Pd2NiSb4 (space group R-3m) / GGA-PBEsol / lowest zone-centre optic mode frequency (negative when imaginary): 48.44 1/cm